{"compound": "RhPd4", "space_group": "R-3m", "system": "neutral N interstitial, 35-atom cell, Pd-rich", "method": "optB88-vdW", "remark": "doubtful: it includes the strain energy of another functional's geometry", "formation energy [eV]": 1.47}
{"compound": "monoclinic ordered Hg₀.₇₅Zn₀.₂₅S (010) surface", "space_group": "No. 8", "system": "8.1 Å slab", "method": "HISS+SOC", "electron affinity [eV]": 4.33}
{"compound": "orthorhombic YAlC", "space_group": "No. 63", "method": "PBEsol", "lowest optical phonon at the zone centre (negative if imaginary) [cm⁻¹]": 158.6}
{"compound": "tetragonal NaTlO₂ (101) surface", "space_group": "No. 141", "system": "8.5 Å slab", "method": "MACE-MPA-0 (machine-learned potential)", "surface energy [J/m²]": 0.46}